Calculated properties

When Y8Pd (P-62m) (-0.8% biaxial strain in the (0001) plane) is calculated with DFT (PBEsol), the volume is 28.4 Å³ per atom. We ran HSE06 hybrid DFT on MnOBr (Pmmn, No. 59) and found that its density of states within about 0.2 eV of the Fermi level is 0.159 states/eV per atom, its spin polarisation near the Fermi level is 100 % and its largest spin moment on one atom is 3.627 μB. When Co₆W₇ (R3̄m, No. 166) ((101̄0) biaxial strain, ε = +1.2%) is calculated with HSEsol, the density of states within about 0.4 eV of the Fermi level is 0.518 states/eV per atom. When Cs3AsS4 (I-43m) is calculated with DFT (PBEsol), the calculated smallest direct gap is 2.246 eV. We ran SCAN on CaPbMo2O8 (I-4) (remark: doubtful: it includes the strain energy of another functional's geometry) and found that its energy of formation is -2.40 eV per atom. When Al₂NbZr₃C₂ (P3m1, No. 156) (keeping the Zr₃NbIn₂C₂ lattice) is calculated with r2SCAN meta-GGA, the bulk modulus is 104 GPa. We ran GLLB-SC on CaGe₂S₃ (I4/mmm, No. 139) (keeping the CaSn₂S₃ lattice) and found that its calculated smallest direct gap is 1.654 eV. We ran vdW-DF-cx on ZnSnSe₂ (P3m1, No. 156) (6 GPa) and found that its calculated band gap is 0.00 eV. When W₂SSe₃ (P3m1, No. 156) is calculated with GFN1-xTB (tight binding), the calculated smallest direct gap is 1.667 eV. We ran SevenNet-0 (machine-learned potential) on Ga₂NiIr₂Zr₃Mg (Amm2, No. 38) and found that its bulk modulus is 120 GPa. We ran BEEF-vdW on MnMg₆O₈ (Fm3̄m, No. 225) (uniaxial strain ∥ [001]: -1%) and found that its volume is 10.1 Å³ per atom. When NbMnSe₃ (P2₁/m, No. 11) (keeping the MnVSe₃ lattice) is calculated with rVV10, the net moment is 0.00 μB per atom. When Ag₂AuSe₂ (C2/m, No. 12) is calculated with r²SCAN-L (remark: doubtful: it includes the strain energy of another functional's geometry), the energy of formation is -0.04 eV per atom. When Fe₇Pd₃ (C2/m, No. 12) (FM ordering) is calculated with r²SCAN+rVV10, the density of states within about 0.4 eV of the Fermi level is 0.698 states/eV per atom, the spin polarisation near the Fermi level is -64.87 % and the largest spin moment on one atom is 3.175 μB. We ran r2SCAN meta-GGA on Sc2PdRh (P4/mmm) and found that its density of states within about 0.4 eV of the Fermi level is 0.444 states/eV per atom. When Bi₄As₂Se₃ (P3̄m1, No. 164) is calculated with HSE12, the calculated smallest direct gap is 0.884 eV. We ran DFT (PBEsol) on InBi (P4/nmm) and found that its density of states within about 0.2 eV of the Fermi level is 0.291 states/eV per atom and its mean Fermi velocity is 6.613 10⁵ m/s. We ran HLE17 on AgAlSe2O8 (C2/m) (at 6 GPa) and found that its calculated smallest direct gap is 2.908 eV. When In₉Ir₂Ca (P6/mmm, No. 191) is calculated with MACE-MPA-0 (machine-learned potential), the volume is 24.5 Å³ per atom. When C₂N₂Se (Cmce, No. 64) (8 GPa) is calculated with HISS, the calculated smallest direct gap is 4.355 eV. When Bi₂Si₂O₇ (C2/m, No. 12) is calculated with DD-r²SCANH, the calculated smallest direct gap is 4.370 eV. We ran MS-B86bl on In₃Se₂S (Immm, No. 71) (keeping the Sc₃Se₂S lattice) and found that its density of states within about 0.2 eV of the Fermi level is 0.362 states/eV per atom. We ran HSE12s on In₂Pt₁₂ZrHf (I4/mmm, No. 139) (biaxially strained by +4.5% in the (110) plane, cell otherwise fixed) and found that its calculated band gap is 0.00 eV. We ran r²SCANh on LuHBrI (P3m1) and found that its calculated smallest direct gap is 4.363 eV.